Computed values

S at a vacancy trap on the Si sublattice of iridium monosilicide [#62] (6 Ir and 2 Si around S, counting Si vacancy formation relative to pure Si, S supplied by H2S with loss of H2) was studied in RPBE on rescaled r2SCAN geometries (remark: not checked against measurements), where its solution energy without ZPE correction equals 2.29 eV and its impurity solution energy after r2SCAN zero-point correction equals 2.22 eV.

gaseous P(OH)(OiPr)2 (name: hydroxydiisopropoxyphosphine) was studied in G0W0@ωB97X-D3(BJ)//ωB97X-D3(BJ), where its BE of occupied level 1 (levels counted from the highest, degeneracies grouped) equals 9.3 eV, its BE of occupied level 2 (levels counted from the highest, degeneracies grouped) equals 10.7 eV, its BE of occupied level 3 (levels counted from the highest, degeneracies grouped) equals 11.1 eV, its BE of occupied level 4 (levels counted from the highest, degeneracies grouped) equals 11.7 eV, its BE of occupied level 5 (levels counted from the highest, degeneracies grouped) equals 12.1 eV and its BE of occupied level 6 (levels counted from the highest, degeneracies grouped) equals 12.5 eV.

Within r2SCAN on r2SCAN+rVV10 geometries, a Cl atom (no bond to the surface; accepting 3 H bonds from N) of reacted HCl (split into Cl (with no bond to the surface) and H (on N)) on TiN(111) with a complete NH monolayer at the would-be N positions (surface coverage 1.08 nm⁻²) (remark: an idealized termination; other products may be lower) is found to have a ground-state Bader charge of Cl of -0.75 e, a q_Bader(Cl) with the core hole (hole charge included) of 0.00 e and a Bader electrons gained by the adsorbate upon core-hole creation (overestimates the charge transfer) of 0.25.

HfCp(NMe2)3 adsorbed on bare W (110) (undissociated, 0.88 molecules/nm²) was studied in vdW-DF2 (remark: the same calculation in r2SCAN+rVV10 missed its lab check; partly dissociated, with a bond stretched by over 18%), where its adsorption energy (negative if bound) equals -1.70 eV.

An As–Li defect pair (As(N)–Li(i)) in gallium(III) nitride (q = +1) was studied in DFT-r2SCAN, where its QTAIM charge of a single N atom 3.2 Å away from the defect centre equals -1.66 e, its QTAIM charge of a single Ga atom 3.3 Å away from the defect centre equals 1.44 e, its 2-atom average of the Ga net atomic charge (Bader) at 3.5 Å from the defect center equals 1.59 e and its QTAIM charge of a single N atom 4.5 Å away from the defect centre equals -1.60 e.

A C atom (bonded to 3 H and C) of intact adsorbed BuSH on pristine Co(0001) (surface coverage 1.19 nm⁻²) was studied in RPBE ΔSCF on r2SCAN+rVV10 geometries (remark: not checked against measurements; at best metastable, as a reacted form is lower; the hole is probably overscreened in this small cell), where its core-level C 1s binding-energy shift (relative to C bonded to 3 H and C in gaseous BuSH, after adding the adsorbate-free surface's work function) equals -0.85 eV.

Within DFT-r2SCAN, GaAs (space group F-43m) doped with 3.4×10²⁰ cm⁻³ Hf occupying 1.56% of the Ga sublattice (periodic neutral impurities, r2SCAN lattice of the undoped host, spin-orbit coupling neglected) (remark: not checked against measurements; dopant states pin the Fermi level, so the carrier count is an estimate) is found to have a change in VBM energy due to doping, with the host atom cores as reference of -0.051 eV, a VBM spectral weight of 96 %, a VBM weight on Hf of 1.2 %, a minority-minus-majority spin splitting of the valence band maximum (VBM) of 0.004 eV, a CBM shift upon doping, with host-core alignment of 0.021 eV and a conduction-band-edge spectral weight after doping of 97 %.

The reaction Sn-O-H* + TiCl4 → Sn-O-TiCl3* + HCl (next cycle's ligand exchange; following O-H* + SnCl4 → O-SnCl3* + HCl and then O-SnCl3* + H2O → O-SnCl2(OH)* + HCl and then O-SnCl2(OH)* + H2O → O-SnCl(OH)2* + HCl and then O-SnCl(OH)2* + H2O → O-Sn(OH)3* + HCl; the grafted Sn is bonded to one O and one OH of the surface) on α-cristobalite SiO2(101) with a single-silanol surface concentration of 4.9 × 10¹⁴ cm⁻² (1.63 nm² supercell) was studied in r2SCAN+rVV10 (remark: the starting surface has a lower form; charges from the smooth valence density), where its atoms-in-molecules (Bader) charge on the reacting oxygen in the activated complex equals -1.24 e, its atoms-in-molecules (Bader) charge on the reacting hydrogen in the activated complex equals 0.62 e, its atoms-in-molecules (Bader) charge on the reacting titanium in the activated complex equals 2.07 e and its atoms-in-molecules (Bader) charge on the reacting chlorine in the activated complex equals -0.70 e.